Computed values

## polar orthorhombic (Pca21) ZrO2 with Zn on 3.12% of the cation sites and compensating vacancies on 1.56% of the O sites, in-plane lattice fixed to the polar phase's (001) plane at -2% biaxial strain, most stable orientation of this phase, one Zr31ZnO63 special quasirandom structure
r2SCAN+rVV10 results
average Bader charge of Zn: 1.36 e
average Bader charge of Zr: 2.69 e
average Bader charge of O: -1.34 e

## magnesium-doped wurtzite ZnS (50% of cation sites), zero stress, one Zn24Mg24S48 special quasirandom structure (SQS)
r2SCAN+rVV10 results
average Bader charge of Zn: 0.98 e
average Bader charge of Mg: 1.68 e
average Bader charge of S: -1.33 e

## ZnO in the NaCl (B1) structure with 4.17% gallium on the metal sites and compensating metal vacancies on 2.08% of them, zero stress, one Zn45Ga2O48 special quasirandom structure (SQS)
r2SCAN+rVV10 results
average Bader charge of Zn: 1.34 e
average Bader charge of Ga: 1.96 e
average Bader charge of O: -1.34 e

## zinc blende ZnO with Se on 8.33% of the anion sites, stress-free, Zn48O44Se4 cell
r2SCAN+rVV10 results
average Bader charge of Zn: 1.25 e
average Bader charge of O: -1.28 e
average Bader charge of Se: -0.87 e

## vacancy-compensated Hf-doped ZnO in the layered hexagonal phase, kept flat, with 4.17% Hf and 4.17% vacancies per cation site, zero stress, one Zn44Hf2O48 special quasirandom structure (SQS)
r2SCAN+rVV10 results
average Bader charge of Zn: 1.31 e
average Bader charge of Hf: 2.60 e
average Bader charge of O: -1.31 e